Calculated properties

elementary step ZrI<sub>2</sub>* → ZrI* + I* on D0₂₃-type ZrAl<sub>3</sub>(110) with Al termination by harmonic transition-state theory on optB88-vdW//rev-vdW-DF2 (remark: the same calculation in rev-vdW-DF2 missed its lab check on barriers) → decadic logarithm of the forward rate coefficient in s⁻¹ at 200 °C 5.9, decadic logarithm of the forward rate coefficient in s⁻¹ at 300 °C 7.0, decadic logarithm of the forward rate coefficient in s⁻¹ at 400 °C 7.7, log10 of the reverse rate coefficient in s⁻¹ per surface site at 300 °C, for unit coverages of the reacting species 8.0
H transfer from adsorbed MoH<sub>2</sub> to the Mo/Si-terminated tetragonal MoSi<sub>2</sub>(110) surface to give MoH* and H* by harmonic transition-state theory on RPBE//rev-vdW-DF2 → decadic logarithm of the forward rate coefficient in s⁻¹ at 200 °C 3.4, decadic logarithm of the forward rate coefficient in s⁻¹ at 300 °C 5.2, decadic logarithm of the forward rate coefficient in s⁻¹ at 400 °C 6.4, log10 of the reverse rate coefficient in s⁻¹ per surface site at 300 °C, for unit coverages of the reacting species 11.4
reaction WOCl4* + Si* → WOCl3* + SiCl* on Si-terminated tetragonal WSi2(112) precovered with 12.1 O per nm², surface cell area 1.24 nm² by harmonic transition-state theory on RPBE//rev-vdW-DF2 (remark: the surface itself rearranges; it may split as it lands; the layer rearranges into a higher form than its reference, and a lower one may exist; the barrier may be far too high, as the path may not begin at the reactant's lowest pose; may include a further rebuilding of the surface; a lower path may have been missed) → log10 of the forward rate constant in s⁻¹ at 200 °C, per site at unit coverages -46.3, log10 of the forward rate constant in s⁻¹ at 300 °C, per site at unit coverages -36.0, log10 of the forward rate constant in s⁻¹ at 400 °C, per site at unit coverages -28.8
dissociation of adsorbed CH<sub>3</sub>CHCH<sub>2</sub> into adsorbed CH<sub>3</sub>CHCH and H on Si/Ti-terminated C54 TiSi<sub>2</sub>(131) (a < b < c setting) by harmonic transition-state theory on optB88-vdW//rev-vdW-DF2 (remark: the same calculation in rev-vdW-DF2 missed its lab check on barriers) → decadic logarithm of the forward rate coefficient in s⁻¹ at 200 °C 4.9, decadic logarithm of the forward rate coefficient in s⁻¹ at 300 °C 6.3, decadic logarithm of the forward rate coefficient in s⁻¹ at 400 °C 7.3, log10 of the reverse rate coefficient in s⁻¹ per surface site at 300 °C, for unit coverages of the reacting species 4.7, log10 γ at 300 °C, γ = reaction probability per gas-surface collision -1.1
dissociation of Ir(acac)3* into Ir(acac)2* and acac* on Ir(211) with 2.2 preadsorbed B atoms per nm², 1.82 nm² cell, acac: acetylacetonate by harmonic transition-state theory on r²SCAN+rVV10//rev-vdW-DF2 (remark: the same calculation in rev-vdW-DF2 missed its lab check on clean surfaces' barriers; DFT didn't follow the whole path; may be too fast, as any rise to the separated fragments isn't counted) → decadic logarithm of the forward rate coefficient in s⁻¹ at 200 °C 4.6, decadic logarithm of the forward rate coefficient in s⁻¹ at 300 °C 5.9, decadic logarithm of the forward rate coefficient in s⁻¹ at 400 °C 6.8, log10 γ at 300 °C, γ = reaction probability per gas-surface collision 0.0
AlH(CH<sub>3</sub>)<sub>2</sub>* → AlH(CH<sub>3</sub>)* + CH<sub>3</sub>* step on Al-terminated Al<sub>3</sub>Ti(110) already holding 3.6 N(CH<sub>3</sub>)<sub>2</sub>* per nm², surface cell area 1.4 nm² by harmonic transition-state theory on r²SCAN+rVV10//rev-vdW-DF2 (remark: the same calculation in rev-vdW-DF2 missed its lab check on clean surfaces' barriers; the layer rearranges into a higher form than its reference, and a lower one may exist; an adsorbed state may be short-lived; it may split as it lands; the saddle has no imaginary mode on a rigid slab) → decadic logarithm of the forward rate coefficient in s⁻¹ at 200 °C 12.4, decadic logarithm of the forward rate coefficient in s⁻¹ at 300 °C 12.3, decadic logarithm of the forward rate coefficient in s⁻¹ at 400 °C 12.3
reaction Ti(N(CH3)2)2Cl2* → Ti(N(CH3)2)2Cl* + Cl* on Al-terminated γ-TiAl(110) precovered with 5.8 C2H5 per nm², surface cell area 1.37 nm² by harmonic transition-state theory on r²SCAN+rVV10//rev-vdW-DF2 (remark: the same calculation in rev-vdW-DF2 missed its lab check on clean surfaces' barriers; the surface itself rearranges; the barrier may be too high, as the path starts above the reactants' lowest state; the energy of spin polarization is rev-vdW-DF2's; the program warned about an electronic state; the layer rearranges into a higher form than its reference, and a lower one may exist; may include a further rebuilding of the surface; the slab's lower magnetic state isn't used; may be too fast, as any rise to the separated fragments isn't counted) → decadic logarithm of the forward rate coefficient in s⁻¹ at 200 °C -0.4, decadic logarithm of the forward rate coefficient in s⁻¹ at 300 °C 1.6, decadic logarithm of the forward rate coefficient in s⁻¹ at 400 °C 3.0
reaction PtCl2(CO)2* → PtCl2(CO)* + CO* on Si-terminated PtSi(011) (axes b < a < c) precovered with 5.7 I per nm², surface cell area 1.58 nm² by harmonic transition-state theory on RPBE//rev-vdW-DF2 (remark: the surface itself rearranges; it may split as it lands; the layer rearranges into a higher form than its reference, and a lower one may exist; getting through the layer probably has a higher barrier; only an estimate, as no saddle converged; may be too fast, as any rise to the separated fragments isn't counted; the reactant is unbound in this method, so this means little) → decadic logarithm of the forward rate coefficient in s⁻¹ at 200 °C -15.9, decadic logarithm of the forward rate coefficient in s⁻¹ at 300 °C -10.8, decadic logarithm of the forward rate coefficient in s⁻¹ at 400 °C -7.3